| Compound | Case | Method | Remark | Ru 3d5/2 binding energy (referenced to the Fermi level, calibrated to one measured line) [eV] | Ruthenium 3d5/2 core-electron binding energy shift (ΔCEBE) from the same level in the substrate [eV] | Ru 3d5/2 core-level shift excluding final-state screening, relative to the same line of the substrate [eV] | Final-state contribution to the Ru 3d5/2 core-level shift relative to the substrate peak [eV] |
|---|---|---|---|---|---|---|---|
| clean Ru(0001) | surface Ru atom (bonded to 9 Ru, and to N of the adsorbate; 0.1 Å above the adsorbate-free surface's top heavy atom) beside reacted SiH2(NEt2)2 (split into C8H20N2Si (on Ru) and 2 × H (on Ru)), 0.63 nm⁻² coverage | r2SCAN ΔSCF on r2SCAN+rVV10 geometries | its lab check passed, but had no case like this; other products may be lower | 279.80 | -0.19 | -0.15 | -0.04 |